Relaxed structures from a DFT study of interstitial C near the interface of Al2O3 on 4H-SiC(0001)

They can include metastable forms and reference structures, such as a clean host or a free molecule. Learned potentials proposed many of the starting structures, and made any amorphous part.

A periodic cell (Al50C76H4O81Si75, charge +2), relaxed in r2SCAN:
286
Lattice="11.0974 0 0 -0.4268 11.0892 0 0.2194 0.2714 24.2736" pbc="T T T"
C 8.178 0.806 0.14
C 10.304 3.064 0.229
C 7.299 3.744 0.209
C 4.266 4.437 0.161
C 6.457 6.666 0.188
C 0.422 8.203 0.178
C 8.659 8.897 0.248
C 0.045 0.074 0.284
C 5.167 1.526 0.319
C 5.586 9.703 0.258
C 2.574 10.474 0.254
C 2.196 2.33 0.366
C 1.266 5.223 0.354
C 9.445 5.975 0.413
C 3.459 7.511 0.393
Si 8.595 2.523 0.818
Si 4.758 6.145 0.797
Si 1.659 7.003 0.836
Si 6.884 8.412 0.796
Si 6.492 0.317 0.867
Si 0.444 1.827 0.88
Si 5.598 3.272 0.853
Si 7.725 5.447 0.9
Si 3.92 9.263 0.925
Si 0.86 9.891 0.872
Si 8.992 10.674 0.861
Si 3.478 1.077 0.973
Si 2.617 4.047 0.992
Si 9.897 7.691 0.986
Si 10.684 4.731 1.052
C 8.59 2.526 2.734
C 4.73 6.225 2.709
C 1.754 6.97 2.744
C 6.895 8.439 2.707
C 6.467 0.317 2.756
C 3.464 1.056 2.814
C 0.481 1.797 2.768
C 5.593 3.273 2.75
C 2.606 4.025 2.832
C 7.721 5.476 2.778
C 9.876 7.705 2.832
C 3.881 9.211 2.78
C 0.909 9.922 2.759
C 9.013 10.661 2.751
C 10.708 4.739 2.875
Si 1.748 0.556 3.416
Si 9.86 1.3 3.399
Si 6.886 2.041 3.392
Si 3.903 2.79 3.435
Si 8.989 4.238 3.439
Si 6.016 4.993 3.399
Si 3.037 5.754 3.415
Si 8.153 7.206 3.41
Si 5.182 7.952 3.367
Si 2.176 8.694 3.412
Si 10.293 9.439 3.418
Si 7.31 10.165 3.39
Si 4.338 10.923 3.427
Si 0.9 3.507 3.458
Si 0.052 6.476 3.454
C 1.756 0.555 5.299
C 9.865 1.301 5.292
C 6.878 2.037 5.286
C 3.897 2.778 5.311
C 0.907 3.509 5.327
C 9.002 4.249 5.316
C 6.017 5 5.287
C 3.04 5.744 5.3
C 0.059 6.474 5.325
C 8.155 7.213 5.296
C 5.173 7.951 5.267
C 2.185 8.687 5.297
C 10.297 9.44 5.299
C 7.307 10.162 5.281
C 4.322 10.909 5.302
Si 6.458 0.307 5.923
Si 3.464 1.05 5.931
Si 0.476 1.783 5.938
Si 8.579 2.525 5.935
Si 5.607 3.273 5.929
Si 2.616 4.012 5.939
Si 10.718 4.743 5.945
Si 7.726 5.49 5.931
Si 4.747 6.232 5.929
Si 1.763 6.966 5.947
Si 9.866 7.712 5.93
Si 6.876 8.443 5.926
Si 3.895 9.181 5.928
Si 0.906 9.919 5.934
Si 9.011 10.665 5.924
C 6.449 0.301 7.804
C 3.467 1.049 7.808
C 0.483 1.781 7.817
C 8.576 2.524 7.818
C 5.612 3.276 7.809
C 2.619 4.008 7.818
C 10.72 4.741 7.822
C 7.737 5.494 7.807
C 4.75 6.231 7.814
C 1.763 6.956 7.826
C 9.868 7.712 7.803
C 6.872 8.441 7.811
C 3.892 9.181 7.818
C 0.912 9.91 7.813
C 9.01 10.664 7.805
Si 8.144 0.794 8.444
Si 5.179 1.545 8.429
Si 2.195 2.281 8.447
Si 10.288 3.007 8.44
Si 4.329 4.503 8.443
Si 9.443 5.991 8.447
Si 8.58 8.937 8.444
Si 10.726 11.138 8.437
Si 7.316 3.783 8.458
Si 1.333 5.229 8.457
Si 6.461 6.714 8.463
Si 3.468 7.456 8.459
Si 0.477 8.184 8.453
Si 5.598 9.668 8.467
Si 2.613 10.418 8.455
C 8.124 0.785 10.34
C 5.18 1.556 10.3
C 10.277 2.992 10.32
C 4.331 4.494 10.336
C 9.461 6.005 10.318
C 0.488 8.17 10.348
C 8.576 8.941 10.321
C 10.731 11.122 10.319
C 2.202 2.284 10.354
C 7.328 3.802 10.37
C 1.333 5.21 10.358
C 6.469 6.707 10.351
C 3.46 7.449 10.358
C 5.587 9.66 10.378
C 2.613 10.429 10.361
Si 0.48 1.767 10.905
Si 8.56 2.508 10.896
Si 5.627 3.274 10.918
Si 2.626 4.007 10.941
Si 10.698 4.733 10.944
Si 9.003 10.659 10.91
Si 6.409 0.301 10.985
Si 3.49 1.072 10.958
Si 7.791 5.543 11.037
Si 4.766 6.223 10.954
Si 1.754 6.922 10.961
Si 9.863 7.725 10.961
Si 6.878 8.427 11.007
Si 3.877 9.17 10.966
Si 0.909 9.89 10.954
H 0.515 1.714 12.381
H 4.726 6.194 12.447
O 10.601 4.677 12.53
O 9.092 10.739 12.547
O 6.187 0.361 12.623
O 3.631 1.161 12.641
O 8.442 2.452 12.559
O 5.62 3.202 12.59
O 2.771 4.016 12.623
O 1.838 6.87 12.628
O 9.759 7.899 12.617
O 6.919 8.29 12.608
O 3.738 9.267 12.628
O 0.891 9.697 12.608
O 8.018 5.695 12.674
Al 4.032 2.92 13.541
Al 4.246 10.852 13.476
Al 9.353 4.116 13.637
Al 8.129 7.427 13.552
Al 9.578 1.055 13.748
Al 6.911 2.356 13.736
Al 2.027 8.492 13.656
Al 10.177 9.446 13.676
Al 2.554 5.437 13.897
O 10.334 2.634 14.125
O 10.481 11.125 14.435
O 7.975 1.031 14.601
O 5.142 1.962 14.631
O 7.741 3.764 14.588
O 8.72 8.911 14.614
O 2.723 10.149 14.641
O 3.945 4.416 14.698
O 2.873 7.101 14.719
O 0.493 8.764 14.778
O 2.041 1.671 14.908
Al 1.096 11.051 14.873
Al 0.718 2.807 15.033
O 1.279 4.561 14.959
O 9.758 5.246 15.038
O 7.626 6.83 15.244
O 5.134 10.51 15.167
Al 7.939 5.137 15.704
Al 6.707 11.182 15.77
Al 0.135 5.507 15.942
Al 3.822 9.613 16.074
Al 4.75 1.337 16.223
Al 8.169 8.385 16.201
Al 4.462 4.38 16.368
Al 2.848 7.157 16.465
O 10.961 2.391 16.613
O 0.988 6.886 16.646
Al 0.387 8.623 16.584
O 0.603 10.655 16.639
O 6.236 4.381 16.742
O 4.544 7.99 16.766
O 6.402 1.362 16.891
O 2.337 8.872 16.939
O 7.386 10.005 16.886
O 4.048 2.764 17.084
O 3.511 11.088 17.123
O 3.266 5.522 17.238
O 9.724 8.455 17.155
O 8.871 5.042 17.306
Al 0.228 0.944 17.54
Al 6.854 2.934 17.647
O 0.315 4.715 17.625
Al 10.02 3.553 17.709
O 7.309 7.454 17.72
Al 1.915 10.455 17.905
O 8.526 2.591 18.058
Al 5.636 7.758 18.125
Al 1.877 5.115 18.313
Al 8.652 6.464 18.329
O 1.836 1.119 18.374
Al 3.279 2.133 18.527
O 9.674 11.188 18.544
O 0.594 9.066 18.658
Al 7.135 10.287 18.66
O 5.544 9.456 18.846
Al 9.896 9.074 18.958
O 10.629 2.585 19.186
O 2.366 3.561 19.174
O 6.183 3.411 19.323
O 5.265 6.307 19.337
O 4.607 1.244 19.424
Al 9.146 1.442 19.368
O 9.806 7.235 19.421
O 7.362 0.777 19.54
O 2.654 10.121 19.51
Al 4.342 10.552 19.532
O 8.201 9.312 19.632
O 8.104 5.515 19.737
O 1.951 6.383 19.689
Al 1.8 8.445 19.81
Al 6.468 5.05 19.9
Al 0.998 2.809 20.071
Al 5.948 2.013 20.427
Al 3.852 6.489 20.426
O 3.491 8.163 20.47
Al 9.343 6.283 20.906
O 1.515 1.361 21.035
O 10.244 9.671 20.996
O 9.64 1.177 21.18
O 0.579 4.127 21.165
O 4.587 10.467 21.345
Al 8.508 9.171 21.418
Al 11.155 0.271 21.473
O 3.224 5.271 21.54
Al 1.376 5.717 21.457
O 1.435 8.913 21.536
O 4.443 2.534 21.6
O 8.07 7.391 21.638
O 6.468 4.957 21.733
O 10.959 6.817 21.687
O 7.218 2.267 21.791
Al 3.046 9.523 21.787
O 5.213 7.033 21.891
O 9.2 4.692 22.021
O 7.324 10.402 21.987
Al 2.993 1.469 22.092
Al 8.335 0.967 22.404
Al 7.661 3.86 22.521
C 4.955 8.122 22.479
Al -0.025 8.515 22.505
Al 3.948 4.022 22.615
Al 6.846 6.55 22.558
Al 5.77 9.954 22.6
Al 10.775 4.153 22.737
O 3.701 8.176 22.988
O 2.773 10.964 22.971
O 0.346 0.28 23.131
O 9.325 9.043 23.106
O 2.595 2.816 23.164
O 1.147 5.242 23.215
H 5.391 1.782 23.498
H 9.725 6.29 23.6

A periodic cell (Al50C76H4O81Si75, charge +2), relaxed in r2SCAN:
286
Lattice="11.0974 0 0 -0.4268 11.0892 0 0.2194 0.2714 24.2736" pbc="T T T"
C 8.173 0.778 0.118
C 4.269 4.424 0.194
C 6.481 6.645 0.213
C 0.44 8.187 0.214
C 8.682 8.895 0.247
C 5.587 9.61 0.163
C 0.06 0.077 0.295
C 5.169 1.502 0.319
C 10.322 3.061 0.254
C 7.309 3.723 0.256
C 3.44 7.503 0.267
C 2.583 10.458 0.28
C 2.194 2.326 0.408
C 1.289 5.224 0.404
C 9.456 5.961 0.432
Si 6.479 0.249 0.806
Si 8.603 2.499 0.821
Si 4.738 6.176 0.773
Si 6.892 8.387 0.789
Si 9.001 10.665 0.85
Si 0.448 1.823 0.919
Si 5.596 3.253 0.863
Si 7.726 5.437 0.915
Si 1.711 7.003 0.874
Si 3.926 9.195 0.901
Si 0.87 9.882 0.889
Si 3.487 1.059 0.985
Si 2.63 4.043 1.035
Si 9.911 7.681 0.996
Si 10.7 4.728 1.078
C 6.467 0.287 2.723
C 8.597 2.508 2.74
C 4.736 6.218 2.707
C 6.907 8.431 2.707
C 9.023 10.658 2.749
C 3.468 1.05 2.826
C 0.486 1.793 2.799
C 5.597 3.26 2.76
C 7.729 5.465 2.794
C 1.756 6.964 2.776
C 9.88 7.699 2.844
C 3.891 9.199 2.772
C 0.914 9.917 2.776
C 2.615 4.018 2.868
C 10.714 4.734 2.899
Si 1.755 0.55 3.427
Si 9.865 1.291 3.408
Si 6.888 2.018 3.374
Si 3.91 2.78 3.446
Si 8.991 4.227 3.443
Si 6.015 4.989 3.396
Si 3.048 5.756 3.425
Si 8.159 7.198 3.412
Si 5.187 7.942 3.359
Si 2.189 8.687 3.414
Si 10.298 9.434 3.421
Si 7.316 10.154 3.377
Si 4.343 10.904 3.415
Si 0.906 3.504 3.477
Si 0.062 6.474 3.467
C 1.761 0.554 5.312
C 9.868 1.298 5.303
C 6.881 2.027 5.28
C 3.902 2.775 5.323
C 0.911 3.509 5.346
C 9.004 4.244 5.325
C 6.02 4.996 5.292
C 3.047 5.744 5.315
C 0.059 6.474 5.34
C 8.159 7.211 5.303
C 5.179 7.949 5.27
C 2.191 8.69 5.305
C 10.299 9.44 5.308
C 7.311 10.161 5.28
C 4.328 10.906 5.301
Si 6.461 0.304 5.918
Si 3.472 1.047 5.93
Si 0.48 1.782 5.942
Si 8.579 2.521 5.932
Si 5.613 3.27 5.923
Si 2.623 4.013 5.941
Si 10.719 4.744 5.949
Si 7.728 5.488 5.928
Si 4.754 6.233 5.928
Si 1.767 6.969 5.947
Si 9.868 7.712 5.932
Si 6.879 8.442 5.922
Si 3.901 9.181 5.923
Si 0.911 9.919 5.934
Si 9.012 10.664 5.925
C 6.451 0.305 7.808
C 3.47 1.054 7.814
C 0.484 1.785 7.824
C 8.576 2.528 7.821
C 5.617 3.279 7.811
C 2.624 4.012 7.823
C 10.721 4.746 7.83
C 7.74 5.499 7.811
C 4.756 6.236 7.82
C 1.766 6.964 7.83
C 9.869 7.719 7.811
C 6.875 8.446 7.816
C 3.895 9.186 7.822
C 0.913 9.917 7.82
C 9.009 10.67 7.812
Si 8.144 0.802 8.446
Si 5.182 1.551 8.428
Si 2.196 2.286 8.443
Si 10.288 3.012 8.437
Si 4.334 4.508 8.438
Si 1.338 5.237 8.447
Si 9.445 5.999 8.444
Si 0.48 8.192 8.45
Si 8.581 8.945 8.442
Si 10.726 11.145 8.437
Si 7.318 3.79 8.45
Si 6.466 6.719 8.463
Si 3.472 7.462 8.454
Si 5.6 9.673 8.463
Si 2.616 10.425 8.452
C 5.181 1.569 10.306
C 10.274 3.003 10.322
C 4.334 4.504 10.336
C 1.341 5.224 10.346
C 9.466 6.018 10.322
C 8.576 8.957 10.325
C 10.726 11.137 10.324
C 8.119 0.804 10.357
C 2.198 2.296 10.355
C 7.327 3.816 10.367
C 6.475 6.714 10.361
C 3.462 7.458 10.358
C 0.49 8.187 10.351
C 5.585 9.669 10.379
C 2.613 10.442 10.365
Si 0.477 1.78 10.906
Si 8.555 2.531 10.895
Si 5.629 3.287 10.912
Si 2.627 4.02 10.925
Si 10.713 4.745 10.922
Si 1.755 6.935 10.947
Si 0.906 9.911 10.947
Si 8.998 10.677 10.91
Si 6.404 0.31 10.987
Si 3.487 1.089 10.952
Si 7.8 5.548 11.033
Si 4.766 6.232 10.953
Si 9.866 7.743 10.953
Si 6.877 8.439 10.999
Si 3.875 9.179 10.958
H 0.506 1.728 12.385
H 4.718 6.2 12.448
O 10.655 4.677 12.511
O 6.171 0.356 12.624
O 3.625 1.193 12.642
O 8.427 2.537 12.58
O 5.625 3.234 12.596
O 2.77 4.038 12.613
O 1.826 6.886 12.621
O 9.759 7.929 12.616
O 6.92 8.304 12.604
O 3.723 9.272 12.626
O 0.877 9.738 12.608
O 9.077 10.767 12.555
O 8.061 5.67 12.685
Al 4.029 2.952 13.516
Al 8.147 7.475 13.53
Al 4.23 10.872 13.453
Al 9.357 4.139 13.557
Al 2.033 8.518 13.629
Al 10.154 9.491 13.663
Al 9.546 1.091 13.756
Al 6.894 2.433 13.77
Al 2.531 5.464 13.864
O 10.303 2.67 14.139
O 10.425 11.162 14.465
O 7.94 1.087 14.612
O 5.117 2.004 14.637
O 8.739 8.919 14.637
O 2.72 10.188 14.608
O 7.699 3.824 14.679
O 3.908 4.433 14.702
O 2.852 7.123 14.711
O 0.504 8.872 14.778
O 1.983 1.643 14.947
O 9.822 5.33 14.94
Al 1.048 11.016 14.852
Al 0.696 2.816 15.036
O 1.284 4.561 14.955
O 7.596 6.877 15.198
O 5.139 10.517 15.181
Al 8.142 5.264 15.577
Al 6.666 11.26 15.798
Al 0.167 5.532 15.93
Al 3.779 9.691 16.021
Al 4.69 1.416 16.229
Al 8.14 8.387 16.216
Al 4.22 4.41 16.408
Al 2.8 7.173 16.464
O 10.915 2.439 16.627
O 0.942 6.962 16.579
Al 0.324 8.658 16.581
O 0.538 10.628 16.652
O 4.595 7.715 16.787
O 6.357 1.522 16.88
O 2.426 8.898 16.922
O 7.38 10.049 16.878
O 3.956 2.793 17.11
O 5.89 4.768 17.071
O 3.453 11.158 17.068
O 8.857 5.058 17.215
O 9.683 8.458 17.192
O 3.114 5.545 17.279
Al 0.161 0.955 17.483
O 0.283 4.775 17.608
Al 6.763 3.066 17.733
Al 10.003 3.607 17.718
Al 5.667 6.617 17.737
O 7.313 7.284 17.67
Al 1.888 10.464 17.877
O 8.447 2.776 18.122
O 9.847 0.344 18.412
O 1.746 1.12 18.35
Al 8.639 6.353 18.372
Al 3.162 2.168 18.549
Al 1.784 5.197 18.453
Al 7.807 10.578 18.538
O 0.603 8.988 18.614
C 5.392 8.585 18.74
O 5.333 9.75 18.711
Al 9.979 8.776 19.043
O 2.29 3.586 19.197
O 10.563 2.737 19.264
O 6.145 3.392 19.417
O 9.876 7.038 19.413
O 2.583 10.109 19.445
O 7.453 0.781 19.512
O 4.507 1.323 19.498
Al 9.071 1.693 19.48
O 5.298 6.085 19.496
O 8.263 9.223 19.541
O 1.679 6.453 19.723
O 8.15 5.383 19.768
Al 1.826 8.373 19.827
Al 4.126 10.705 19.778
Al 0.951 2.866 20.143
Al 6.515 4.974 20.075
O 3.504 8.159 20.447
Al 5.802 2.109 20.578
O 10.244 9.69 20.903
O 1.473 1.379 21.022
Al 9.433 6.177 20.971
Al 4.442 6.827 20.952
O 9.607 1.184 21.213
O 0.668 4.197 21.223
Al 8.542 9.152 21.397
O 4.55 10.334 21.415
Al 11.125 0.264 21.503
Al 1.489 5.821 21.481
O 1.42 8.905 21.529
O 3.392 5.496 21.622
O 4.36 2.571 21.67
O 8.289 7.355 21.669
O 5.752 7.827 21.75
O 7.178 2.31 21.805
O 10.984 6.803 21.764
O 6.482 5.093 21.857
O 7.282 10.312 21.933
O 9.251 4.625 22.046
Al 3.042 9.329 22.047
Al 2.87 1.461 22.191
Al 8.24 0.902 22.392
Al 5.766 9.537 22.481
Al 7.672 3.907 22.601
Al 6.888 6.768 22.568
Al 0.015 8.457 22.571
Al 3.878 4.093 22.667
Al 10.858 4.182 22.787
O 2.746 10.95 23.002
O 0.441 0.384 23.138
O 3.614 8.077 23.105
O 9.39 9.132 23.091
O 2.52 2.857 23.198
O 1.23 5.263 23.248
H 5.356 1.771 23.5
H 9.729 6.276 23.619

A periodic cell (Al50C76H4O81Si75, charge +2), relaxed in r2SCAN:
286
Lattice="11.0974 0 0 -0.4268 11.0892 0 0.2194 0.2714 24.2736" pbc="T T T"
C 8.158 0.797 0.137
C 10.281 3.048 0.234
C 7.277 3.733 0.209
C 4.244 4.42 0.16
C 6.453 6.64 0.189
C 0.421 8.194 0.167
C 5.571 9.67 0.214
C 0.03 0.064 0.294
C 5.145 1.507 0.316
C 3.458 7.489 0.275
C 8.648 8.89 0.251
C 2.557 10.457 0.302
C 2.177 2.31 0.378
C 1.246 5.206 0.367
C 9.431 5.962 0.409
Si 6.47 0.288 0.848
Si 8.567 2.511 0.817
Si 5.578 3.257 0.849
Si 4.741 6.147 0.768
Si 1.675 6.992 0.83
Si 6.868 8.385 0.786
Si 0.425 1.813 0.89
Si 7.701 5.437 0.891
Si 3.917 9.215 0.913
Si 0.84 9.878 0.892
Si 8.972 10.664 0.861
Si 3.464 1.063 0.99
Si 2.601 4.03 0.998
Si 9.887 7.678 0.977
Si 10.663 4.72 1.057
C 6.448 0.294 2.741
C 8.57 2.511 2.732
C 5.574 3.257 2.746
C 4.713 6.208 2.691
C 1.737 6.954 2.735
C 6.879 8.424 2.699
C 8.996 10.649 2.75
C 3.447 1.043 2.824
C 0.463 1.784 2.773
C 2.589 4.009 2.835
C 7.706 5.459 2.774
C 9.862 7.691 2.825
C 3.866 9.189 2.767
C 0.889 9.906 2.769
C 10.689 4.724 2.877
Si 1.73 0.542 3.42
Si 9.84 1.287 3.398
Si 6.866 2.022 3.383
Si 3.887 2.776 3.437
Si 8.968 4.224 3.436
Si 5.997 4.981 3.388
Si 3.024 5.742 3.406
Si 0.04 6.462 3.448
Si 8.138 7.188 3.401
Si 5.166 7.929 3.357
Si 2.162 8.675 3.406
Si 10.273 9.423 3.418
Si 7.292 10.147 3.382
Si 4.321 10.9 3.419
Si 0.882 3.494 3.459
C 1.738 0.539 5.3
C 9.847 1.286 5.29
C 6.86 2.018 5.279
C 3.881 2.763 5.311
C 0.89 3.494 5.327
C 8.985 4.233 5.314
C 6 4.983 5.28
C 3.024 5.728 5.294
C 0.042 6.458 5.32
C 8.139 7.197 5.289
C 5.157 7.933 5.26
C 2.17 8.67 5.292
C 10.278 9.423 5.298
C 7.289 10.146 5.275
C 4.306 10.89 5.296
Si 6.44 0.29 5.916
Si 3.449 1.033 5.925
Si 0.459 1.768 5.935
Si 8.56 2.509 5.93
Si 5.591 3.258 5.922
Si 2.6 3.997 5.934
Si 10.7 4.728 5.94
Si 7.708 5.474 5.924
Si 4.731 6.215 5.921
Si 1.747 6.949 5.94
Si 9.848 7.695 5.924
Si 6.859 8.426 5.918
Si 3.88 9.162 5.92
Si 0.89 9.902 5.928
Si 8.992 10.649 5.919
C 6.432 0.284 7.798
C 3.451 1.033 7.803
C 0.467 1.765 7.813
C 8.559 2.508 7.813
C 5.597 3.259 7.804
C 2.603 3.992 7.814
C 10.703 4.725 7.818
C 7.72 5.477 7.802
C 4.734 6.213 7.808
C 1.747 6.939 7.819
C 9.85 7.694 7.798
C 6.856 8.424 7.804
C 3.876 9.163 7.811
C 0.896 9.893 7.808
C 8.992 10.648 7.799
Si 8.128 0.778 8.437
Si 5.164 1.529 8.422
Si 2.178 2.264 8.44
Si 10.271 2.991 8.433
Si 4.313 4.486 8.437
Si 9.425 5.974 8.44
Si 0.461 8.166 8.444
Si 8.563 8.92 8.436
Si 2.598 10.401 8.446
Si 10.71 11.121 8.429
Si 7.299 3.767 8.452
Si 1.316 5.213 8.45
Si 6.445 6.697 8.456
Si 3.453 7.439 8.45
Si 5.583 9.651 8.459
C 8.109 0.77 10.334
C 5.165 1.54 10.293
C 2.185 2.267 10.35
C 10.261 2.976 10.313
C 4.315 4.477 10.332
C 9.445 5.987 10.312
C 6.453 6.69 10.345
C 3.444 7.432 10.349
C 0.471 8.152 10.338
C 8.559 8.925 10.314
C 10.715 11.106 10.312
C 7.311 3.785 10.367
C 1.317 5.193 10.352
C 5.571 9.644 10.37
C 2.598 10.411 10.352
Si 3.475 1.054 10.947
Si 0.463 1.75 10.897
Si 8.546 2.493 10.888
Si 5.61 3.256 10.915
Si 2.61 3.99 10.935
Si 10.683 4.716 10.937
Si 4.749 6.206 10.947
Si 1.739 6.905 10.95
Si 9.846 7.708 10.949
Si 0.894 9.873 10.94
Si 8.987 10.643 10.902
Si 6.395 0.286 10.975
Si 7.776 5.526 11.03
Si 6.861 8.41 10.998
Si 3.862 9.152 10.954
H 0.491 1.7 12.374
H 4.707 6.177 12.441
O 10.59 4.655 12.524
O 9.079 10.724 12.54
O 6.177 0.349 12.614
O 3.619 1.141 12.632
O 8.435 2.44 12.556
O 5.6 3.181 12.588
O 2.754 3.998 12.619
O 1.824 6.851 12.618
O 9.74 7.882 12.605
O 6.9 8.272 12.6
O 3.726 9.246 12.616
O 0.876 9.679 12.592
O 8.006 5.676 12.669
Al 4.005 2.889 13.541
Al 8.116 7.414 13.537
Al 4.236 10.833 13.455
Al 9.334 4.1 13.624
Al 2.007 8.476 13.632
Al 9.572 1.042 13.739
Al 6.896 2.339 13.727
Al 10.168 9.431 13.656
Al 2.547 5.423 13.884
O 10.318 2.623 14.137
O 10.491 11.114 14.41
O 7.968 1.016 14.597
O 5.131 1.945 14.633
O 7.726 3.749 14.583
O 8.701 8.907 14.597
O 2.705 10.152 14.61
O 3.929 4.392 14.696
O 2.872 7.083 14.704
O 0.463 8.703 14.74
O 2.053 1.698 14.875
Al 1.103 11.083 14.851
Al 0.712 2.81 15.022
O 1.267 4.562 14.961
O 9.745 5.236 15.026
O 5.132 10.48 15.142
O 7.613 6.818 15.235
Al 7.932 5.123 15.692
Al 6.696 11.163 15.758
Al 0.116 5.503 15.935
Al 3.809 9.6 16.035
Al 4.746 1.324 16.224
Al 8.15 8.371 16.179
Al 4.458 4.353 16.36
Al 2.846 7.146 16.446
Al 0.374 8.609 16.528
O 10.997 2.378 16.62
O 0.61 10.661 16.608
O 6.228 4.364 16.744
O 0.983 6.865 16.662
O 4.526 7.995 16.785
O 2.299 8.854 16.843
O 6.399 1.349 16.891
O 7.364 9.987 16.886
O 4.042 2.741 17.101
O 9.713 8.449 17.116
O 3.502 11.067 17.086
O 3.273 5.51 17.226
O 8.872 5.025 17.291
Al 0.25 0.927 17.561
O 0.304 4.717 17.64
Al 6.845 2.923 17.656
Al 10.026 3.534 17.701
O 7.307 7.437 17.715
Al 1.939 10.386 17.861
O 8.524 2.595 18.071
Al 5.64 7.761 18.125
Al 1.881 5.12 18.277
Al 8.653 6.444 18.316
O 1.869 1.019 18.42
Al 3.27 2.095 18.539
O 9.654 11.173 18.523
O 0.549 9.103 18.625
Al 7.129 10.292 18.661
Al 9.856 9.085 18.893
O 5.567 9.432 18.889
O 2.342 3.551 19.149
O 10.655 2.539 19.158
O 6.149 3.421 19.333
Al 9.141 1.435 19.367
O 5.244 6.323 19.351
O 9.821 7.23 19.387
O 2.787 9.761 19.361
O 7.348 0.785 19.539
O 4.572 1.174 19.453
O 8.21 9.323 19.628
Al 4.351 10.482 19.604
O 8.104 5.511 19.727
O 2.064 6.522 19.667
Al 1.65 8.413 19.795
Al 6.461 5.073 19.906
Al 0.986 2.822 20.085
Al 5.924 2.017 20.437
Al 3.838 6.376 20.454
Al 9.352 6.289 20.898
O 3.801 8.109 20.88
O 1.512 1.367 21.037
O 10.271 9.69 21.016
O 0.523 4.142 21.149
O 9.635 1.214 21.177
Al 8.522 9.198 21.418
O 4.519 10.475 21.416
Al 11.136 0.298 21.491
O 3.127 5.143 21.483
Al 1.347 5.695 21.516
O 1.481 8.907 21.501
O 4.425 2.523 21.601
O 11.005 6.845 21.642
O 8.167 7.405 21.643
O 6.409 5.132 21.732
O 7.199 2.348 21.779
O 9.181 4.713 22.015
C 4.527 7.532 21.997
O 5.749 8.196 22.035
Al 3.035 9.509 22.011
O 7.342 10.465 21.96
Al 2.98 1.463 22.109
Al 8.315 1.031 22.403
Al 7.597 3.972 22.522
Al 6.766 6.782 22.523
Al -0.027 8.543 22.502
Al 3.919 3.999 22.633
Al 5.806 9.935 22.556
Al 10.726 4.133 22.747
O 2.706 10.979 23.024
O 0.348 0.298 23.139
O 3.655 8.102 23.053
O 9.327 9.079 23.11
O 2.57 2.804 23.173
O 1.111 5.219 23.229
H 5.361 1.764 23.495
H 9.697 6.277 23.595
